We ran r²SCAN ΔSCF on an In atom (neighbours O at 2.03, 2.05, 2.11 and 2.12 Å; nearest metal Zn at 3.15 Å; 2.53 Å from the defect) at interstitial H (charge +1; as a hydroxyl; nearest metals In at 2.5 Å, In at 2.7 Å, In at 2.8 Å, Zn at 2.9 Å and Zn at 3.1 Å) in amorphous In-Ga-Zn-O (In:Ga:Zn = 2:1:3) (remark: not checked against measurements; a learned potential made the glass; without the cell's charged background, about 0.2 eV higher per unit of positive charge) and found that its In 3d core-level shift (CLS) from the mean In binding energy in the pristine film is 0.59 eV. We ran HSE06 ΔSCF on r²SCAN geometries on an In atom (with a share of the trapped electrons; neighbours O at 2.11, 2.12, 2.25 and 2.44 Å; nearest metal Ga at 2.67 Å; 4.56 Å from the defect) at interstitial H (charge -1; as a hydroxyl; nearest metals Zn at 2.5 Å, Zn at 2.6 Å, Zn at 2.6 Å, Zn at 2.6 Å and In at 2.7 Å) in amorphous In-Ga-Zn oxide (In:Ga:Zn = 1:1:2) (remark: not checked against measurements; a learned potential made the glass; it may ionize in a larger cell; metals trap two of the electrons, and in HSE06 such forms are almost never as stable as charge +1; includes a lasting rearrangement of the glass; without the cell's charged background, about 0.2 eV higher per unit of positive charge) and found that its In 3d core-level shift (CLS) from the mean In binding energy in the pristine film is -0.36 eV. When an In atom (with a share of the trapped electrons; neighbours O at 2.10, 2.14, 2.25, 2.34 and 2.59 Å; nearest metal Ga at 2.91 Å; 1.86 Å from the defect) at an O vacancy with one H 2.6 Å away (charge -1; as H on metal; the missing O was bonded to 1 In and 2 Ga; the metals nearest to the vacant site are Ga at 1.4 Å, In at 1.9 Å, Ga at 2.1 Å, Zn at 3.1 Å and Ga at 3.4 Å) in amorphous In-Ga-Zn-O (In:Ga:Zn = 1:4:1) is calculated with HSE06 ΔSCF on r²SCAN geometries (remark: not checked against measurements; a learned potential made the glass; metals trap two of the electrons, and in HSE06 such forms are almost never as stable as charge +1; without the cell's charged background, about 0.2 eV higher per unit of positive charge), the In 3d core-level shift (CLS) from the mean In binding energy in the pristine film is -0.50 eV. When an In atom (neighbours O at 2.09, 2.26, 2.27, 2.29, 2.31 and 2.34 Å; nearest metal Ga at 3.08 Å; 3.84 Å from the defect) at an O vacancy (charge +2; the missing O was bonded to 2 In and 1 Ga; nearest metals Ga at 1.8 Å, In at 2.0 Å, In at 2.5 Å, In at 3.4 Å and Zn at 3.5 Å) in amorphous In-Ga-Zn-O (In:Ga:Zn = 3:1:1) is calculated with LAK ΔSCF on r²SCAN geometries (remark: not checked against measurements; a learned potential made the glass; includes a lasting rearrangement of the glass; without the cell's charged background, about 0.2 eV higher per unit of positive charge), the In 3d core-level shift (CLS) from the mean In binding energy in the pristine film is 0.91 eV. We ran r²SCAN ΔSCF on an In atom (neighbours O at 2.13, 2.14, 2.15, 2.16, 2.21 and 2.29 Å; nearest metal Zn at 3.04 Å) in amorphous InZnO_x (In/Zn = 1/5) (defect-free, melt-quenched sample 5) (remark: not checked against measurements; a learned potential made the glass) and found that its In 3d core-level shift (CLS) from the mean In binding energy in the pristine film is -0.39 eV. When the nearest metal to an H on metal at an O vacancy holding two H (charge 0) in amorphous InGaO_x (In/Ga = 1/1) is calculated with LAK ΔSCF on r²SCAN geometries (remark: not checked against measurements; a learned potential made the glass; some sites include a lasting rearrangement of the glass), the mean In 3d core-level binding-energy shift over 7 In sites (relative to the In mean in the defect-free film) is -0.03 eV, the ΔE_B(In 3d) relative to the In average in the defect-free film (minimum of 7 In sites) is -0.34 eV, the In 3d core-level binding energy shift relative to the In average in the defect-free film (maximum over 7 sites where the atom is In) is 0.30 eV and the 1σ spread of the In 3d core-level binding-energy shift over 7 sites where that atom is In is 0.22 eV. We ran HSE06 ΔSCF on r²SCAN geometries on an In atom (neighbours O at 2.10, 2.20, 2.25, 2.27 and 2.42 Å; H at 1.80 Å; nearest metal In at 3.02 Å; 1.8 Å from the defect) at interstitial H (charge -1; as H on metal; nearest metals In at 1.8 Å, In at 1.9 Å, Zn at 2.9 Å, In at 3.0 Å and In at 3.2 Å) in amorphous In-Zn oxide (In:Zn = 2:1) (remark: not checked against measurements; a learned potential made the glass; usually not the lowest form at this charge; without the cell's charged background, about 0.2 eV higher per unit of positive charge) and found that its In 3d core-level shift (CLS) from the mean In binding energy in the pristine film is 0.16 eV. We ran r²SCAN ΔSCF on an In atom (with a share of the trapped electrons; neighbours O at 2.14, 2.26, 2.27 and 2.34 Å; nearest metal In at 3.00 Å; 4.72 Å from the defect) at interstitial H (charge -1; as a hydroxyl; nearest metals In at 2.4 Å, Zn at 2.4 Å, In at 2.5 Å, Ga at 2.6 Å and In at 3.1 Å) in amorphous In-Ga-Zn oxide (In:Ga:Zn = 3:2:1) (remark: not checked against measurements; a learned potential made the glass; metals trap two of the electrons, and in HSE06 such forms are almost never as stable as charge +1; without the cell's charged background, about 0.2 eV higher per unit of positive charge) and found that its In 3d core-level shift (CLS) from the mean In binding energy in the pristine film is -0.35 eV. We ran HSE06 ΔSCF on r²SCAN geometries on an In atom (with a share of the trapped electrons; neighbours O at 2.19 and 2.26 Å; nearest metal Zn at 2.93 Å; 2.32 Å from the defect) at an O vacancy holding one H (charge -1; as H on metal; the missing O was bonded to 1 In and 2 Zn; nearest metals Zn at 1.7 Å, Zn at 1.9 Å, In at 2.3 Å, Ga at 3.3 Å and Ga at 3.7 Å) in amorphous In-Ga-Zn-O (In:Ga:Zn = 1:2:1) (remark: not checked against measurements; a learned potential made the glass; metals trap two of the electrons, and in HSE06 such forms are almost never as stable as charge +1; without the cell's charged background, about 0.2 eV higher per unit of positive charge) and found that its In 3d core-level shift (CLS) from the mean In binding energy in the pristine film is -0.01 eV. We ran r²SCAN ΔSCF on an In atom (neighbours O at 2.09, 2.15, 2.15, 2.19, 2.20 and 2.22 Å; nearest metal In at 3.07 Å; 2.77 Å from the defect) at interstitial H (charge +1; as a hydroxyl; nearest metals In at 2.6 Å, In at 2.6 Å, In at 2.6 Å, In at 2.8 Å and Zn at 2.8 Å) in amorphous InZnO_x (In/Zn = 5/1) (remark: not checked against measurements; a learned potential made the glass; includes a lasting rearrangement of the glass; without the cell's charged background, about 0.2 eV higher per unit of positive charge) and found that its In 3d core-level shift (CLS) from the mean In binding energy in the pristine film is -0.36 eV. We ran r²SCAN ΔSCF on an In atom (neighbours O at 2.07, 2.12, 2.25, 2.25 and 2.35 Å; nearest metal Ga at 3.24 Å; 3.9 Å from the defect) at an O vacancy (charge +2; the missing O was bonded to 2 In and 1 Ga; nearest metals Ga at 2.0 Å, In at 2.5 Å, In at 3.0 Å, In at 3.2 Å and Ga at 3.4 Å) in amorphous InGaO_x (In/Ga = 3/1) (remark: not checked against measurements; a learned potential made the glass; includes a lasting rearrangement of the glass; without the cell's charged background, about 0.2 eV higher per unit of positive charge) and found that its In 3d core-level shift (CLS) from the mean In binding energy in the pristine film is 0.47 eV. We ran LAK ΔSCF on r²SCAN geometries on an In atom (with a share of the trapped electrons; neighbours O at 2.09, 2.15, 2.16 and 2.45 Å; nearest metal Ga at 2.54 Å; 2.69 Å from the defect) at an O vacancy holding one H (charge -1; as H on metal; the missing O was bonded to 3 In and 1 Ga; nearest metals Ga at 1.8 Å, In at 2.2 Å, In at 2.4 Å, In at 2.7 Å and Ga at 2.8 Å) in amorphous InGaO_x (In/Ga = 1/2) (remark: not checked against measurements; a learned potential made the glass; metals trap two of the electrons, and in HSE06 such forms are almost never as stable as charge +1; includes a lasting rearrangement of the glass; without the cell's charged background, about 0.2 eV higher per unit of positive charge) and found that its In 3d core-level shift (CLS) from the mean In binding energy in the pristine film is -0.72 eV. When an In atom (with a share of the trapped electrons; neighbours O at 2.13, 2.20, 2.20 and 2.52 Å; nearest metal In at 2.96 Å; 4.1 Å from the defect) at an O vacancy holding one H (charge -1; as H on metal; the missing O was bonded to 1 In, 1 Ga and 1 Zn; nearest metals Ga at 1.8 Å, Zn at 2.5 Å, In at 2.6 Å, Zn at 3.0 Å and In at 3.5 Å) in amorphous In-Ga-Zn oxide (In:Ga:Zn = 4:2:3) is calculated with LAK ΔSCF on r²SCAN geometries (remark: not checked against measurements; a learned potential made the glass; it may ionize in a larger cell; metals trap two of the electrons, and in HSE06 such forms are almost never as stable as charge +1; without the cell's charged background, about 0.2 eV higher per unit of positive charge), the In 3d core-level shift (CLS) from the mean In binding energy in the pristine film is -0.63 eV. We ran r²SCAN ΔSCF on HSE06 geometries on an In atom (bonded to 5 O at 2.08 to 2.15 Å; 3.3 Å from the defect's centre; 1.4 Å into the amorphous In2O3 from the interface) at an O vacancy with 2 La in place of 2 Hf beside it (charge +2; 1.5 Å into the amorphous HfO2 from the interface) in a stack of amorphous HfO2 on amorphous In2O3 (remark: atoms' shifts narrowly missed their lab check; one small model of the interface; includes a wider rearrangement of the stack) and found that its defect-induced shift in the In 3d binding energy of the same atom is 0.27 eV. When an In atom (with a share of the trapped electrons; neighbours O at 2.11, 2.11 and 2.19 Å; nearest metal Ga at 2.62 Å; 1.33 Å from the defect) at an O vacancy with one H 2.7 Å away (charge -1; as H on metal; the missing O was bonded to 1 In, 1 Ga and 1 Zn; the metals nearest to the vacant site are In at 1.3 Å, Ga at 1.6 Å, Zn at 2.7 Å, In at 3.1 Å and Ga at 3.4 Å) in a-InGaZnO4 (cooling rate 270 K/ps) is calculated with HSE06 ΔSCF on r²SCAN geometries (remark: not checked against measurements; a learned potential made the glass; metals trap two of the electrons, and in HSE06 such forms are almost never as stable as charge +1; without the cell's charged background, about 0.2 eV higher per unit of positive charge), the In 3d core-level shift (CLS) from the mean In binding energy in the pristine film is -0.04 eV. When a metal with a share of the trapped electrons at interstitial H (charge -1; with two electrons trapped on metals) in amorphous In-Ga-Zn-O (In:Ga:Zn = 2:2:1) is calculated with LAK ΔSCF on r²SCAN geometries (remark: not checked against measurements; a learned potential made the glass; without the cell's charged background, about 0.2 eV higher per unit of positive charge; some sites may ionize in a larger cell; some sites aren't minima in HSE06; some sites include a lasting rearrangement of the glass; most sites are probably less stable than at charge +1), the mean In 3d core-level binding-energy shift over 40 In sites (relative to the In mean in the defect-free film) is -0.41 eV, the ΔE_B(In 3d) relative to the In average in the defect-free film (minimum of 40 In sites) is -0.94 eV and the In 3d core-level binding energy shift relative to the In average in the defect-free film (maximum over 40 sites where the atom is In) is 0.05 eV. When a metal with a share of the trapped electrons at an O vacancy (charge 0) in amorphous In-Ga-Zn-O (In:Ga:Zn = 5:1:3) is calculated with LAK ΔSCF on r²SCAN geometries (remark: not checked against measurements; a learned potential made the glass; some sites may ionize in a larger cell; some sites aren't minima in HSE06), the mean shift in In 3d core-electron binding energy (ΔCEBE) across the 9 sites whose first coordination shell is 5 O, measured from the In average in the defect-free film is -0.37 eV, the mean Zn 2p core-level binding-energy shift over 8 Zn sites (relative to the Zn mean in the defect-free film) is 0.06 eV, the ΔE_B(Zn 2p) relative to the Zn average in the defect-free film (minimum of 8 Zn sites) is -0.25 eV, the Zn 2p core-level binding energy shift relative to the Zn average in the defect-free film (maximum over 8 sites where the atom is Zn) is 0.47 eV and the 1σ spread of the Zn 2p core-level binding-energy shift over 8 sites where that atom is Zn is 0.23 eV. We ran r²SCAN ΔSCF on the metal atom (of those within 4 Å) whose 1s level changes most at an O vacancy (charge +2) in amorphous In-Ga-Zn oxide (In:Ga:Zn = 5:1:6) (remark: not checked against measurements; a learned potential made the glass; without the cell's charged background, about 0.2 eV higher per unit of positive charge; some sites aren't minima in HSE06; some sites include a lasting rearrangement of the glass) and found that its mean In 3d core-level binding-energy shift over 14 In sites (relative to the In mean in the defect-free film) is 0.32 eV, its ΔE_B(In 3d) relative to the In average in the defect-free film (minimum of 14 In sites) is 0.02 eV, its In 3d core-level binding energy shift relative to the In average in the defect-free film (maximum over 14 sites where the atom is In) is 0.67 eV, its mean shift in In 3d core-electron binding energy (ΔCEBE) across the 7 sites whose first coordination shell is 4 O, measured from the In average in the defect-free film is 0.42 eV and its mean shift in In 3d core-electron binding energy (ΔCEBE) across the 6 sites whose first coordination shell is 5 O, measured from the In average in the defect-free film is 0.24 eV. We ran LAK ΔSCF on r²SCAN geometries on an In atom (with a share of the trapped electrons; neighbours O at 2.13, 2.16, 2.41 and 2.50 Å; nearest metal In at 2.92 Å; 2.57 Å from the defect) at interstitial H (charge -1; as a hydroxyl; nearest metals Ga at 2.4 Å, Ga at 2.5 Å, In at 2.6 Å, Ga at 2.7 Å and In at 2.9 Å) in amorphous In-Ga-Zn-O (In:Ga:Zn = 2:3:1) (remark: not checked against measurements; a learned potential made the glass; it may ionize in a larger cell; metals trap two of the electrons, and in HSE06 such forms are almost never as stable as charge +1; without the cell's charged background, about 0.2 eV higher per unit of positive charge) and found that its In 3d core-level shift (CLS) from the mean In binding energy in the pristine film is -0.59 eV. When an In atom (neighbours O at 2.12, 2.17, 2.20, 2.23 and 2.48 Å; H at 1.83 Å; nearest metal In at 3.23 Å; 1.83 Å from the defect) at interstitial H (charge -1; as H on metal; nearest metals In at 1.8 Å, In at 2.0 Å, In at 3.0 Å, In at 3.4 Å and Ga at 3.5 Å) in amorphous InGaO_x (In/Ga = 2/1) is calculated with r²SCAN ΔSCF (remark: not checked against measurements; a learned potential made the glass; usually not the lowest form at this charge; includes a lasting rearrangement of the glass; without the cell's charged background, about 0.2 eV higher per unit of positive charge), the In 3d core-level shift (CLS) from the mean In binding energy in the pristine film is 0.15 eV. When an In atom (neighbours O at 2.05, 2.12, 2.16, 2.18 and 2.20 Å; nearest metal In at 3.17 Å; 2.13 Å from the defect) at an O vacancy (charge +2; the missing O was bonded to 4 In; nearest metals In at 2.1 Å, In at 2.1 Å, In at 2.6 Å, In at 3.0 Å and In at 3.5 Å) in amorphous In2O3 is calculated with r²SCAN ΔSCF (remark: not checked against measurements; a learned potential made the glass; without the cell's charged background, about 0.2 eV higher per unit of positive charge), the In 3d core-level shift (CLS) from the mean In binding energy in the pristine film is 0.12 eV. We ran LAK ΔSCF on r²SCAN geometries on the nearest metal to an H on metal at an O vacancy holding two H (charge 0) in amorphous In-Ga-Zn-O (In:Ga:Zn = 10:1:1) (remark: not checked against measurements; a learned potential made the glass; some sites include a lasting rearrangement of the glass) and found that its mean In 3d core-level binding-energy shift over 10 In sites (relative to the In mean in the defect-free film) is 0.03 eV, its ΔE_B(In 3d) relative to the In average in the defect-free film (minimum of 10 In sites) is -0.28 eV, its In 3d core-level binding energy shift relative to the In average in the defect-free film (maximum over 10 sites where the atom is In) is 0.38 eV, its 1σ spread of the In 3d core-level binding-energy shift over 10 sites where that atom is In is 0.26 eV, its In 3d core-level binding energy shift relative to the In average in the defect-free film, averaged over the 3 sites bonded to 4 O and 1 H is -0.03 eV and its In 3d core-level binding energy shift relative to the In average in the defect-free film, averaged over the 5 sites bonded to 5 O and 1 H is 0.01 eV. When an In atom (bonded to 5 O at 2.06 to 2.23 Å; 3.0 Å from the defect's centre; 0.3 Å into the amorphous InGaZnO4 from the interface) at an O vacancy with added 2 H (charge +4; 0.2 Å into the amorphous SiO2 from the interface) in a stack of amorphous InGaZnO4 capped with amorphous SiO2 (model no. 2) is calculated with HSE06 ΔSCF (remark: atoms' shifts narrowly missed their lab check; one small model of the interface; atoms move off their sites; the passivant doesn't stay bonded at the defect), the In 3d binding energy shift relative to the average inside the defect-free amorphous InGaZnO4 is 1.93 eV. We ran r²SCAN ΔSCF on HSE06 geometries on an In atom (bonded to 4 O at 2.17 to 2.31 Å and 1 Zn at 2.65 Å; 1.9 Å from the defect's centre; 1.4 Å into the amorphous In3GaZn2O8 from the interface) at an O vacancy (charge 0; 0.4 Å into the amorphous HfO2 from the interface) in a stack of all-amorphous HfO2-on-In3GaZn2O8 stack (remark: atoms' shifts narrowly missed their lab check; one small model of the interface) and found that its defect-induced shift in the In 3d binding energy of the same atom is -0.68 eV.